{"formula": "KCaAs", "sg": "P4/nmm, No. 129", "xc": "PBEsol", "mean electronic relative permittivity": 5.918, "long-wavelength refractive index (mean over directions)": 2.433}
{"formula": "Cu2ZnSiSSe3", "sg": "Cm, No. 8", "xc": "PBEsol", "remark": "doubtful", "mean electronic relative permittivity": 9.611, "long-wavelength refractive index (mean over directions)": 3.100}
{"formula": "orthorhombic BaSi2", "case": "uniaxially strained by -2% along [010]", "xc": "PBEsol", "remark": "doubtful", "mean electronic relative permittivity": 14.19, "long-wavelength refractive index (mean over directions)": 3.767}
{"formula": "LaOBr", "sg": "P4/nmm, No. 129", "xc": "LDA", "mean electronic relative permittivity": 4.734, "long-wavelength refractive index (mean over directions)": 2.176, "birefringence (extraordinary less ordinary index)": -0.072, "experiment": "LaOBr (tetragonal, P4/nmm): refractive index = 2 (Tb- or Tm-doped phosphor)"}
{"formula": "α′-Ga2S3", "sg": "Cc, No. 9", "xc": "AK13", "mean electronic relative permittivity": 4.740, "long-wavelength refractive index (mean over directions)": 2.177, "experiment": "Ga2S3 (γ, F-43m): electronic permittivity = 5.8 (298 K, infrared reflectivity)"}
{"formula": "NaLiCdTiO4", "sg": "I-4, No. 82", "xc": "PBEsol", "mean electronic relative permittivity": 3.635, "long-wavelength refractive index (mean over directions)": 1.907, "birefringence (extraordinary less ordinary index)": 0.067}
{"formula": "Sr2Ga2Al2Te5S3", "sg": "P1, No. 1", "xc": "PBEsol", "mean electronic relative permittivity": 7.264, "long-wavelength refractive index (mean over directions)": 2.695}
{"formula": "ScTlSnBr6", "sg": "P312, No. 149", "case": "uniaxially strained by +0.75% along [1-100]", "xc": "PBEsol", "mean electronic relative permittivity": 4.692, "long-wavelength refractive index (mean over directions)": 2.166}
{"formula": "Ba3Sr3Se2Te4", "sg": "C2, No. 5", "xc": "r²SCAN", "mean electronic relative permittivity": 5.143, "long-wavelength refractive index (mean over directions)": 2.268}
{"formula": "RhInBr6", "sg": "C2", "xc": "N12", "mean electronic relative permittivity": 4.728, "long-wavelength refractive index (mean over directions)": 2.174}
{"formula": "K2NaLiTeSe", "sg": "I212121, No. 24", "xc": "r²SCAN+D4", "mean electronic relative permittivity": 3.794, "long-wavelength refractive index (mean over directions)": 1.948}
{"formula": "cubic double perovskite Sr2AlTaO6", "xc": "r²SCAN+D3(BJ)", "mean electronic relative permittivity": 4.019, "long-wavelength refractive index (mean over directions)": 2.005, "birefringence (extraordinary less ordinary index)": 0.000}